Simulation summary

a rearranged form of amorphous SiO2 with OH, after adsorbing 1.4 HCl per nm², 1.45 nm² cell
functional: r²SCAN+rVV10
remark: a rebuilt layer, which a real surface needn't reach; one patch of a glass that a learned potential made
number of broken back bonds per cell: 2